First-principles data

formula, space group, system, functional, remark, result
TlBi7Ga16O36, No. 6, -, r2SCANh, -, crystallographic density D_x 7.19 g/cm^3
In7BAs8S32, No. 81, -, r2SCAN+rVV10, -, calculated band-gap energy 2.07 eV
TlAg13In7Ga7O28, No. 143, -, HSEsol, -, mean atomic volume 13.1 A^3/atom
SrHfZrOs3PtAl2, No. 59, -, PBEsol, -, bulk modulus 109 GPa
orthorhombic LaGaO3(120), No. 62, -, r²SCAN, -, surface energy 1.30 J m⁻²
KZn2RhSe4, P-3m1, -, HSE06, -, mean atomic volume 22.9 A^3/atom
Mn3Ni9Cd8In, No. 6, -, r²SCAN, -, mean atomic volume 16.6 A^3/atom
Tl2Zr4Te5, P3m1, no spin, r2SCAN+rVV10, -, mean atomic volume 26.5 A^3/atom
GdY17Ga6O36, No. 8, -, r²SCAN, the magnetic order is undecided, maximum local moment m_max 6.85 μB; saturation magnetization 0.10 T; energy by which FM order is favored over the best competing order 0.0 meV per magnetic atom
chalcopyrite BeSiN2, I-42d, (110) surface, r2SCAN+rVV10, -, ionization potential 6.40 eV
AgTiP2S6, No. 5, -, r2SCAN+rVV10, -, modulus of rigidity (G) 11 GPa; Young modulus 28 GPa
Hf2TaNbC4, No. 166, -, r²SCAN, -, ΔH_f -0.91 eV atom⁻¹